Simulation summary

- alpha-gallium mononitride, Fe_{Ga}-N_{i}, charge 0, spin 2, about Cs symmetry, nucleus: Fe with 5 N at 1.77 to 2.06 Å, part of the defect and with the most spin: HSE (remark: transition-metal guests' couplings missed their lab check; the orbital term is left out, and may be large) ⁵⁷Fe hyperfine coupling constant A1 (principal values A1, A2, A3 in order of increasing magnitude) -11.6 MHz, ⁵⁷Fe principal HFCC (middle of the three by magnitude) -12.5 MHz, ⁵⁷Fe HFC tensor eigenvalue of greatest magnitude -21.8 MHz, core-polarization contribution to the ⁵⁷Fe isotropic hyperfine coupling constant -28.9 MHz
- Zn on the Co site at the CSL interface between Si-terminated CoSi2(111) and β-Si3N4(0001), 1 solute per 0.49 nm², 4:1 surface unit cell match, twist angle 0°, Si3N4 strain -1.2% and -1.2%: GGA-PBEsol (remark: not checked against measurements; an idealized interface, with no sites tried inside the Si3N4; depends on the coverage, as the cell is narrow) E_seg at the most stable segregation site, relative to a substitutional site in bulk CoSi2 (negative if bound) -0.83 eV
- the reaction SiH2I2* → SiHI2* + H* on Si-terminated CoSi2(111) precovered with 2.7 Me-amd per nm², 1.49 nm² cell, Me-amd: N,N'-dimethylacetamidinate: RPBE//rev-vdW-DF2 (remark: the layer has a lower arrangement that the search missed; the barrier may be too low, as DFT didn't follow the whole path; the reactant is unbound in this method, so this means little) forward activation barrier from the adsorbed reactant 1.13 eV
- short-circuited Cu(111)/wurtzite Zn0.67Mg0.33O(0001)/Cu(111) capacitor, film thickness: 8 cation planes, alloy order: zigzag minority-cation chains, electrodes: fcc Cu strained to the film, interfaces: abrupt, single domain, plane order: tail to head of P: r2SCAN+rVV10 (remark: not checked against measurements) DOS at the Fermi level in cation layer 7 0.0093 per eV per cation, DOS at the Fermi level in cation layer 8 0.065 per eV per cation
- the aqueous cleavage of the Si-O bond of Si(OSiH3)F2-OSiH3 (a cluster model of SiO2) by F⁻, no further explicit waters, etchant at 1 mol/L, associative path: DLPNO-CCSD(T)/CBS//B3LYP-D4 plus ωB97M-V/SMD solvation (remark: this method missed its lab check; with so few waters the separated reactants lie too high, so the etchant seems too reactive) G(reactant complex) − G(separated reactants) at 25 °C 16.5 kJ/mol, Gibbs free energy of the first transition state (Si-F bond formation) relative to the separated reactants at 25 °C 26.8 kJ/mol, ΔG(separated reactants → intermediate adduct) at 25 °C -89.5 kJ/mol, G(product complex) − G(separated reactants) at 25 °C 26.1 kJ/mol
- bare Mo(110) surface, surface Mo atom (bonded to 2 H and 10 Mo, and to 2 C of the adsorbate; level with the adsorbate-free surface's top heavy atom) beside reacted SiH3(NEt2) (split into C4H11NSi (on Mo) and 2 × H (on Mo)), coverage 0.89 × 10¹⁴ cm⁻²: PBEsol ΔSCF on r2SCAN+rVV10 geometries (remark: its lab check passed, but had no case like this; other products may be lower) Mo 3d5/2 core-level binding energy (CLBE, Fermi-level reference, aligned to one measured peak) 227.92 eV, EB(Mo 3d5/2) − EB(substrate Mo 3d5/2) 0.02 eV
- bare Ru(0001) surface, Mo atom (bonded to 8 C, and to 4 Ru of the surface) of intact adsorbed Mo(C6H6)2, coverage 0.99 × 10¹⁴ cm⁻²: r2SCAN on r2SCAN+rVV10 geometries (remark: partly dissociated, with a bond stretched by over 18%; at best metastable, as a reacted form is lower) Bader effective charge of molybdenum in the ground state 1.05 e, final-state Bader charge of Mo, including the core-hole charge 0.64 e, Bader electrons gained by the adsorbate upon core-hole creation (overestimates the charge transfer) 1.18
- cubic yttrium sesquioxide, Si_{Y}-Vac_{O}, C1 geometry, q = -3: PBEsol at r2SCAN's lattice d(Si–O) at the defect 1.781 Å
- amorphous In-Zn oxide (In:Zn = 1:3), O atom (bonded to 1 In and 3 Zn; 3.63 Å from the defect) at an O vacancy holding one H (charge -1; as H on metal; the missing O was bonded to 2 In and 1 Zn; nearest metals Zn at 1.9 Å, In at 2.1 Å, In at 2.2 Å, Zn at 2.6 Å and Zn at 2.9 Å): r²SCAN (remark: such values missed their lab check; a learned potential made the glass; it may ionize in a larger cell; metals trap two of the electrons, and in HSE06 such forms are almost never as stable as charge +1) electric quadrupole coupling constant C_Q of the O-17 nucleus 4.45 MHz, asymmetry ηQ of the quadrupole coupling tensor 0.52
- amorphous HfO2 with 6.7 F per nm², etch step *HfF5 + HF(g) → *HfF5-F + H (on 1 O) (HF splitting its H-F bond), at a site where one Hf atom starts bonded to F at 1.89, F at 2.06, F at 2.09, F at 2.15, F at 2.16, O at 1.96 Å, 1.19 nm² cell: transition-state theory on rev-vdW-DF2//r2SCAN+rVV10 (remark: not checked against measurements; one patch of a glass that a learned potential made; one site of one small amorphous model; the surface is metastable, as it has a lower form) log10 of the rate per vacant site in s⁻¹ for barrier crossing from the gas phase, 1 Torr and 250 °C 4.4, log10 of the rate per vacant site in s⁻¹ for barrier crossing from the gas phase, 1 Torr and 600 °C 3.6, log10 of the first-order rate constant in s⁻¹ for reaction of the adsorbed reactant at 25 °C 9.6, log10 of the first-order rate constant in s⁻¹ for reaction of the adsorbed reactant at 250 °C 10.7, log10 of the first-order rate constant in s⁻¹ for reaction of the adsorbed reactant at 600 °C 11.2
- CO-precovered Ir(211) (9.1 CO per nm²) with adsorbed CO2, simulation cell of 1.09 nm² in the surface plane: r2SCAN+rVV10//rev-vdW-DF2 (remark: the same calculation in rev-vdW-DF2 missed its lab check on clean surfaces; it binds differently on the clean surface) E_ads − E_ads(clean surface), positive if weaker 0.51 eV
- amorphous gallium zinc oxide with an atomic Ga:Zn ratio of 5:1, O atom (bonded to 2 Ga and 1 Zn; 3.49 Å from the defect) at interstitial H (charge -1; as a hydroxyl; nearest metals Ga at 2.3 Å, Ga at 2.6 Å, Ga at 2.7 Å, Zn at 3.0 Å and Ga at 3.2 Å): LAK on r2SCAN geometries (remark: such values missed their lab check; a learned potential made the glass; metals trap two of the electrons; includes a lasting rearrangement of the glass) electric quadrupole coupling constant C_Q of the O-17 nucleus 4.46 MHz